DFT results

Crystal	Space group	Case	Method	Remark	Substitution energy [eV]
Rh6B2Sn3Bi2	P-62m	Pd substituting for Rh, 1 in 12	DFT-HSE06	doubtful: it includes the strain energy of another functional's geometry	0.5
CuZn	R3̄m	sodium-on-zinc substitution (Na(Zn)), doped at 1 in 16, biaxially strained by +1.5% in the (111) plane	DFT-PBEsol	-	1.4